* the reaction CH3NH* → CH3N* + H* on Ru/Si-terminated CsCl-type RuSi(110): harmonic transition-state theory on RPBE//rev-vdW-DF2 log10 of the forward rate constant in s⁻¹ at 200 °C 2.4, log10 of the forward rate constant in s⁻¹ at 300 °C 4.3, log10 of the forward rate constant in s⁻¹ at 400 °C 5.6, lg(k_rev/s⁻¹) at 300 °C, site-normalised, unit coverages 3.5
* cyclo[CH(SiI2)CHCHCHCH]* ⟶ cyclo[CH(SiI)CHCHCHCH]* + I* on TaSi2(10-12) with Si termination: harmonic transition-state theory on r2SCAN+rVV10//rev-vdW-DF2 (remark: the same calculation in rev-vdW-DF2 missed its lab check on barriers; the surface itself rearranges) log10 of the forward rate constant in s⁻¹ at 200 °C 11.0, log10 of the forward rate constant in s⁻¹ at 300 °C 11.3, log10 of the forward rate constant in s⁻¹ at 400 °C 11.5, lg(k_rev/s⁻¹) at 300 °C, site-normalised, unit coverages 6.9
* elementary step CH3C(CH)(O)O* + * → CH3C(O)O* + CH* on Ru(10-11): harmonic transition-state theory on RPBE//rev-vdW-DF2 log10 of the forward rate constant in s⁻¹ at 200 °C 11.1, log10 of the forward rate constant in s⁻¹ at 300 °C 11.5, log10 of the forward rate constant in s⁻¹ at 400 °C 11.8, lg(k_rev/s⁻¹) at 300 °C, site-normalised, unit coverages -6.9
* loss of one H atom from adsorbed CH3CHCH to the surface, forming CH3CCH* and H*, on Al-terminated RuAl(100): harmonic transition-state theory on r2SCAN+rVV10//rev-vdW-DF2 (remark: the same calculation in rev-vdW-DF2 missed its lab check on barriers) log10 of the forward rate constant in s⁻¹ at 200 °C 1.3, log10 of the forward rate constant in s⁻¹ at 300 °C 3.1, log10 of the forward rate constant in s⁻¹ at 400 °C 4.3
* surface reaction PH2_ads → PH_ads + H_ads on RhAl(110), Al/Rh termination: harmonic transition-state theory on r2SCAN+rVV10//rev-vdW-DF2 (remark: the same calculation in rev-vdW-DF2 missed its lab check on barriers) log10 of the forward rate constant in s⁻¹ at 200 °C 9.2, log10 of the forward rate constant in s⁻¹ at 300 °C 10.0, log10 of the forward rate constant in s⁻¹ at 400 °C 10.5, lg(k_rev/s⁻¹) at 300 °C, site-normalised, unit coverages 9.8
* decomposition of surface-bound CO to atomic C and O on the silicon-terminated (111) facet of NiSi2: harmonic transition-state theory on optB88-vdW//rev-vdW-DF2 (remark: the same calculation in rev-vdW-DF2 missed its lab check on barriers) log10 of the forward rate constant in s⁻¹ at 200 °C -3.0, log10 of the forward rate constant in s⁻¹ at 300 °C -0.4, log10 of the forward rate constant in s⁻¹ at 400 °C 1.4, lg(k_rev/s⁻¹) at 300 °C, site-normalised, unit coverages 4.3, log10 of the reactive uptake coefficient per gas-surface collision at T = 300 °C -13.8
* conversion of adsorbed cyclo[CCHCHCHCH] to adsorbed CHCHCHCHC on IrAl(110) terminated by both Al and Ir: harmonic transition-state theory on RPBE//rev-vdW-DF2 log10 of the forward rate constant in s⁻¹ at 200 °C 2.5, log10 of the forward rate constant in s⁻¹ at 300 °C 4.3, log10 of the forward rate constant in s⁻¹ at 400 °C 5.6, common logarithm of the rate constant of the back reaction in s⁻¹ at 300 °C 8.7
* the reaction Mo((CH3)3CN)2Cl2* → Mo((CH3)3CN)2Cl* + Cl* on Mo(110): harmonic transition-state theory on RPBE//rev-vdW-DF2 (remark: it probably has a faster way to split; an earlier saddle may be higher) log10 of the forward rate constant in s⁻¹ at 200 °C 6.4, log10 of the forward rate constant in s⁻¹ at 300 °C 7.4, log10 of the forward rate constant in s⁻¹ at 400 °C 8.1, lg(k_rev/s⁻¹) at 300 °C, site-normalised, unit coverages 6.2, log10 of the reactive uptake coefficient per gas-surface collision at T = 300 °C 0.0
* reaction Co(tmeda)Cl2* → Co(CH3N(CH2)CH2CH2N(CH3)CH3)Cl2* + H* on Si-terminated CoSi2(111), tmeda: tetramethylethylenediamine: harmonic transition-state theory on r2SCAN+rVV10//rev-vdW-DF2 (remark: the same calculation in rev-vdW-DF2 missed its lab check on barriers) log10 of the forward rate constant in s⁻¹ at 200 °C 4.2, log10 of the forward rate constant in s⁻¹ at 300 °C 5.7, log10 of the forward rate constant in s⁻¹ at 400 °C 6.7, lg(k_rev/s⁻¹) at 300 °C, site-normalised, unit coverages 7.3, log10 of the reactive uptake coefficient per gas-surface collision at T = 300 °C 0.0
* the reaction Ti(CH2)* → Ti* + CH2* on Si-terminated TiSi(210) (axes b < c < a): harmonic transition-state theory on RPBE//rev-vdW-DF2 log10 of the forward rate constant in s⁻¹ at 200 °C 7.9, log10 of the forward rate constant in s⁻¹ at 300 °C 8.9, log10 of the forward rate constant in s⁻¹ at 400 °C 9.6, lg(k_rev/s⁻¹) at 300 °C, site-normalised, unit coverages 11.5
* reaction (Cp)* → CHCHCHCHCH* on Si-terminated NbSi2(10-12): harmonic transition-state theory on rev-vdW-DF2 (remark: this method missed its lab check on barriers) log10 of the forward rate constant in s⁻¹ at 200 °C 0.1, log10 of the forward rate constant in s⁻¹ at 300 °C 2.3, log10 of the forward rate constant in s⁻¹ at 400 °C 3.8, common logarithm of the rate constant of the back reaction in s⁻¹ at 300 °C -0.2
* surface reaction C2H5_ads → CH3CH_ads + H_ads on TiN(100), N/Ti termination: harmonic transition-state theory on rev-vdW-DF2 (remark: this method missed its lab check on barriers) log10 of the forward rate constant in s⁻¹ at 200 °C -6.4, log10 of the forward rate constant in s⁻¹ at 300 °C -3.2, log10 of the forward rate constant in s⁻¹ at 400 °C -0.9, lg(k_rev/s⁻¹) at 300 °C, site-normalised, unit coverages 8.8
* bond scission in CCHCHC* to give CHCHC* and a carbon adatom on Ir(111) with a pre-existing oxygen adlayer of 3.9 atoms per nm², simulation cell of 1.03 nm² in the surface plane: harmonic transition-state theory on rev-vdW-DF2 (remark: this method missed its lab check on clean surfaces' barriers) log10 of the forward rate constant in s⁻¹ at 200 °C -4.7, log10 of the forward rate constant in s⁻¹ at 300 °C -1.5, log10 of the forward rate constant in s⁻¹ at 400 °C 0.7, lg(k_rev/s⁻¹) at 300 °C, site-normalised, unit coverages 5.8
* *MoO(NH)Cl3 → *MoO(HCl)NCl2 on β-Mo2N(001) (Mo/N termination): harmonic transition-state theory on r2SCAN+rVV10//rev-vdW-DF2 (remark: the same calculation in rev-vdW-DF2 missed its lab check on barriers; no saddle was found on the path) log10 of the forward rate constant in s⁻¹ at 200 °C -1.2, log10 of the forward rate constant in s⁻¹ at 300 °C 1.6, log10 of the forward rate constant in s⁻¹ at 400 °C 3.6
* the reaction H2* → 2 H* on Si-terminated C49-TiSi2(021) (axes a < c < b): harmonic transition-state theory on optB88-vdW//rev-vdW-DF2 (remark: the same calculation in rev-vdW-DF2 missed its lab check on barriers; DFT didn't follow the whole path) log10 of the forward rate constant in s⁻¹ at 200 °C 8.0, log10 of the forward rate constant in s⁻¹ at 300 °C 8.4, log10 of the forward rate constant in s⁻¹ at 400 °C 8.6, lg(k_rev/s⁻¹) at 300 °C, site-normalised, unit coverages 5.9, log10 of the reactive uptake coefficient per gas-surface collision at T = 300 °C -2.6
* SiH3SiH2(ads) → SiH3(ads) + SiH2(ads) on Mo5Si3(110) with Si termination: harmonic transition-state theory on rev-vdW-DF2 (remark: this method missed its lab check on barriers) log10 of the forward rate constant in s⁻¹ at 200 °C 7.5, log10 of the forward rate constant in s⁻¹ at 300 °C 8.2, log10 of the forward rate constant in s⁻¹ at 400 °C 8.6, lg(k_rev/s⁻¹) at 300 °C, site-normalised, unit coverages 3.1
* dissociation of adsorbed PH2 into adsorbed PH and H on Ni/Si-terminated NiSi(010) (b < a < c setting): harmonic transition-state theory on optB88-vdW//rev-vdW-DF2 (remark: the same calculation in rev-vdW-DF2 missed its lab check on barriers) log10 of the forward rate constant in s⁻¹ at 200 °C 11.0, log10 of the forward rate constant in s⁻¹ at 300 °C 11.3, log10 of the forward rate constant in s⁻¹ at 400 °C 11.6, lg(k_rev/s⁻¹) at 300 °C, site-normalised, unit coverages 6.1
* surface reaction SiH2N(CH3)2_ads → SiHN(CH3)2_ads + H_ads on CoSi(100), Co/Si termination: harmonic transition-state theory on optB88-vdW//rev-vdW-DF2 (remark: the same calculation in rev-vdW-DF2 missed its lab check on barriers) log10 of the forward rate constant in s⁻¹ at 200 °C 9.8, log10 of the forward rate constant in s⁻¹ at 300 °C 10.4, log10 of the forward rate constant in s⁻¹ at 400 °C 10.9, lg(k_rev/s⁻¹) at 300 °C, site-normalised, unit coverages 12.6
* HCO* → CO* + H* step on the Al-terminated γ-TiAl(110) slab: harmonic transition-state theory on optB88-vdW//rev-vdW-DF2 (remark: the same calculation in rev-vdW-DF2 missed its lab check on barriers) log10 of the forward rate constant in s⁻¹ at 200 °C 7.9, log10 of the forward rate constant in s⁻¹ at 300 °C 8.9, log10 of the forward rate constant in s⁻¹ at 400 °C 9.6, lg(k_rev/s⁻¹) at 300 °C, site-normalised, unit coverages 6.7
* elementary step CHOH* → CH* + OH* on Si-terminated IrSi(011) (b < a < c setting): harmonic transition-state theory on r2SCAN+rVV10//rev-vdW-DF2 (remark: the same calculation in rev-vdW-DF2 missed its lab check on barriers) log10 of the forward rate constant in s⁻¹ at 200 °C 12.1, log10 of the forward rate constant in s⁻¹ at 300 °C 12.2, log10 of the forward rate constant in s⁻¹ at 400 °C 12.2, lg(k_rev/s⁻¹) at 300 °C, site-normalised, unit coverages 3.3
* Mo(OH)* dissociation to MoO* + H* over the hexagonal MoSi2(10-11) surface with Si termination: harmonic transition-state theory on rev-vdW-DF2 (remark: this method missed its lab check on barriers) log10 of the forward rate constant in s⁻¹ at 200 °C 4.1, log10 of the forward rate constant in s⁻¹ at 300 °C 5.5, log10 of the forward rate constant in s⁻¹ at 400 °C 6.5, lg(k_rev/s⁻¹) at 300 °C, site-normalised, unit coverages 2.4
* splitting of chemisorbed AlCl3I into adsorbed AlCl2I and a chlorine adatom on Al-terminated θ-CuAl2(001): harmonic transition-state theory on rev-vdW-DF2 (remark: this method missed its lab check on barriers) log10 of the forward rate constant in s⁻¹ at 200 °C 10.6, log10 of the forward rate constant in s⁻¹ at 300 °C 11.0, log10 of the forward rate constant in s⁻¹ at 400 °C 11.3, lg(k_rev/s⁻¹) at 300 °C, site-normalised, unit coverages 9.3
* reaction SiBr2Cl* → SiBr2* + Cl* on Si-terminated ZrSi2(021) (axes c < a < b): harmonic transition-state theory on r2SCAN+rVV10//rev-vdW-DF2 (remark: the same calculation in rev-vdW-DF2 missed its lab check on barriers; the saddle has no imaginary mode on a rigid slab; the surface itself rearranges) log10 of the forward rate constant in s⁻¹ at 200 °C 6.1, log10 of the forward rate constant in s⁻¹ at 300 °C 7.2, log10 of the forward rate constant in s⁻¹ at 400 °C 8.0, lg(k_rev/s⁻¹) at 300 °C, site-normalised, unit coverages 0.5
* loss of one H atom from adsorbed CH3C(CH2)CH2 to the surface, forming CH3C(CH)CH2* and H*, on Al-terminated Al3Ta(110): harmonic transition-state theory on optB88-vdW//rev-vdW-DF2 (remark: the same calculation in rev-vdW-DF2 missed its lab check on barriers) log10 of the forward rate constant in s⁻¹ at 200 °C -0.7, log10 of the forward rate constant in s⁻¹ at 300 °C 1.7, log10 of the forward rate constant in s⁻¹ at 400 °C 3.5